{"formula": "Rb2AgLuF6", "sg": "P21/c", "xc": "hybrid DFT (HSE06)", "electronic dielectric constant": 2.14, "frequency of the softest optical mode at the Brillouin-zone center [cm-1]": 37, "ω_max(Γ) with LO–TO splitting [cm-1]": 487}
{"formula": "BeSiAsP", "sg": "Cc", "xc": "r2SCAN+rVV10", "volume [Å³ per atom]": 17.6}
{"formula": "MgNi4O8", "sg": "R-3m", "case": "temperature: 300", "xc": "r2SCAN+U", "remark": "without scattering by spins", "r2SCAN+U Boltzmann-transport lattice thermal conductivity κ_l along the highest-κ direction at room temperature [W m-1 K-1]": 39.44, "average lattice thermal conductivity of the isotopically pure crystal at room temperature (BTE, r2SCAN+U) [W m-1 K-1]": 32.53, "BTE-calculated LTC along the a axis at room temperature using r2SCAN+U [W m-1 K-1]": 39.44, "lattice contribution to the thermal conductivity along b at room temperature (Peierls–Boltzmann equation, r2SCAN with a Hubbard U correction) [W m-1 K-1]": 39.44, "phonon thermal conductivity in the c direction at room temperature from the BTE with r2SCAN+U force constants [W m-1 K-1]": 15.06}
{"formula": "SiTe2", "sg": "P-3m1", "xc": "Eliashberg theory (on r2SCAN's linear response, with PBEsol's spin-orbit correction)", "r2SCAN pairing gap variation over the Fermi surface, with spin-orbit correction if any [%]": 26, "London magnetic penetration depth of the defect-free crystal (r2SCAN plus any SOC correction) [nm]": 84, "ξ_0 (clean limit, r2SCAN + any SOC correction) [nm]": 91, "λ⟨ω²⟩ (r2SCAN, with any SOC correction) [meV²]": 220, "Allen-Dynes logarithmic average frequency ω_ln (r2SCAN, any SOC correction included) [meV]": 10.3}
{"formula": "(211)-oriented Ho3InN surface", "sg": "Pm-3m", "xc": "DFT (r2SCAN)", "surface energy [J/m²]": 1.51}
{"formula": "inverse Heusler Fe2CoGa", "case": "double counting: fixed, bands: r2scan, kelvin: 600, wavelength: 5000", "xc": "r2SCAN+DMFT at 600 K with a fixed double counting", "paramagnetic gap from the DMFT optics calculation [eV]": 0.0, "R(5000 nm) from DMFT [%]": 78, "optical absorption coefficient α at λ = 5000 nm (DMFT) [per μm]": 20.0, "optical spectral weight ratio SW_DMFT/SW_band (0.5 eV cutoff) [%]": 80, "solar-weighted absorptance of a smooth, flat surface from dynamical mean-field theory [%]": 38.4, "visible light transmittance of a 10 nm metal film (DMFT) [%]": 24}
{"formula": "Mn3FeS6", "sg": "R-3", "xc": "r2SCAN+rVV10", "remark": "without scattering by electrons or spins; metallic, and in good metals electrons carry most of the heat; the lattice part leaves out scattering by electrons, so may be too high", "κ_L along a at room temperature (BTE, r2SCAN) [W m-1 K-1]": 2.57, "lattice thermal conductivity along the b axis at room temperature (BTE, r2SCAN) [W m-1 K-1]": 2.57, "lattice thermal conductivity along the c axis at room temperature (BTE, r2SCAN) [W m-1 K-1]": 1.88, "mean κ_lat at room temperature with no phonon–isotope scattering (r2SCAN phonon BTE) [W m-1 K-1]": 2.34, "r2SCAN Boltzmann-transport lattice thermal conductivity κ_l along the best-conducting direction at room temperature [W m-1 K-1]": 2.57}
{"formula": "CaZnOSe", "sg": "P6_3mc", "xc": "DFT (r2SCAN)", "low-frequency dielectric constant": 11.1}
{"formula": "CsP3O8", "sg": "P-1", "xc": "DFT (r2SCAN)", "density [g/cc]": 2.82, "formation energy ΔE_cp relative to the most competing phases [meV per atom]": 35, "energy of cohesion [eV per atom]": 5.03}
{"formula": "Ba3CdTa2O9", "sg": "P-3m1", "xc": "r2SCANh", "volume [Å³ per atom]": 14.4}
{"formula": "KSb2Se4", "sg": "P-1", "case": "wavelength: 780, thickness: 2500, diameter: 30, bias: 5, gap: HSE06, bands: semilocal, hole mobility: 5, permittivity: 16", "xc": "a photodiode's simulation (drift-diffusion from r2SCAN+rVV10 and HSE06, with an input set by hand)", "remark": "with an input set by hand", "QE (λ = 780 nm) [%]": 0.00, "product of 3 dB bandwidth and QE [GHz]": 0.00}
{"formula": "SmPtSn", "sg": "P-62m", "xc": "DFT (r2SCAN)", "formation energy per atom [eV per atom]": -1.17}
{"formula": "Ag7Sn", "sg": "Fm-3m", "xc": "r2SCAN+rVV10, from the optical spectrum", "Drude plasma frequency [eV]": 6.37}
{"formula": "NaDyO2", "sg": "I41/amd", "case": "temperature: 300", "xc": "Boltzmann equation in r2SCAN", "average κ_L at room temperature (BTE, r2SCAN) [W m-1 K-1]": 6.63, "r2SCAN BTE phonon thermal conductivity κ_ph in the direction of poorest heat conduction at room temperature [W m-1 K-1]": 5.79, "max-to-min anisotropy ratio of the phonon thermal conductivity at room temperature from r²SCAN BTE calculations": 1.22, "mode-averaged phonon linewidth normalized by frequency at room temperature with the r2SCAN meta-GGA [%]": 3.3, "proportion of κ_L due to wave-like phonon tunnelling at room temperature (Boltzmann equation, r2SCAN) [%]": 5.00}
{"formula": "Cu2ZnSiTeSe3", "sg": "P1", "xc": "r2SCAN+rVV10", "formation energy per atom [eV per atom]": -0.40}
{"formula": "V2Si2O7", "sg": "P-1", "xc": "Boltzmann equation in r2SCAN+U", "wave-like tunneling fraction of the lattice thermal conductivity at room temperature from the Boltzmann transport equation with r2SCAN+U [%]": 5.68, "r2SCAN+U average phonon linewidth-to-frequency ratio at room temperature [%]": 2.2}